With DFT-HSE06, we obtain for ZrNbAl4 [F-43m] a lowest ω_opt(Γ) (< 0 if imaginary) of 148.4 cm-1.